Computed values

We ran BLYP on the (10-10) surface plane of trigonal In2AlN3 in P-3m1 (film thickness 13.6 Å) and found that its computed band-gap energy is 0.00 eV.
We ran HSE on the (101) surface of Zr2Co2Sn in P4/mbm (11.9 Å film) and found that its computed band-gap energy is 0.00 eV.
When the (101) surface plane of tetragonal Co2CuAl3 in P4/mmm (film thickness 5.4 Å) is calculated with PBEsol+DMFT, the maximum PM-phase persistent d-shell moment is 0.511 Bohr magnetons, the largest equal-time local magnetic moment of any d shell is 1.431 Bohr magnetons and the ratio of the quasiparticle effective mass to the band mass is 1.647.
When monoclinic Ca2Pd6Ga in C2/m is calculated with GGA-PBEsol, the bulk modulus B0 is 115 GPa.
When tetragonal Ag2Cu3 in P4/nmm is calculated with PET-OMAD-S (machine-learned potential), the ΔEf is 0.04 eV per atom.
When O substituting for N (site 1 of 2) in Hf8C3As2N3 in P-3m1 (11.1% O) is calculated with LDA, the electronic density of states near the Fermi level (within about 0.4 eV) is 0.234 states/eV per atom.
We ran PET-OMat-S (machine-learned potential) on a neutral interstitial B atom (B(i)) in tetragonal CoPd8 in I4/mmm (palladium-rich, 27 atoms/cell) and found that its energy of formation is -0.77 eV.
When the (100) surface plane of orthorhombic potassium trifluoroargentate(II) in Pnma (film thickness 9.2 Å) is calculated with r²SCAN+rVV10, the electronic density of states near the Fermi level (within about 0.2 eV) is 0.242 states/eV per atom.
We ran BLYP on a neutral vacant Zr site (Va(Zr)) in rhombohedral ZrTi4N2 in R-3m (28-atom host supercell, chemical potentials taken from the elemental phases) (remark: doubtful: it includes the strain energy of another functional's geometry) and found that its energy of formation is 0.65 eV.
We ran GGA-PBEsol on Na substituting for In in wurtzite InAs in P63mc (1 in 18) (remark: doubtful: the moment doesn't fit the electron count, so bands are partly filled on this k-mesh) and found that its total spin magnetic moment of the cell is 0.704 Bohr magnetons and its largest atomic spin magnetic moment is 0.099 Bohr magnetons.
We ran HSE on monoclinic ordered Sn0.5Ge0.5Se in P2_1/c and found that its computed band-gap energy is 1.25 eV.
We ran LDA on a thin (100)-oriented layer of CaScTaIr2 (thickness: approx. 9 Å) and found that its electronic density of states near the Fermi level (within about 0.2 eV) is 0.802 states/eV per atom.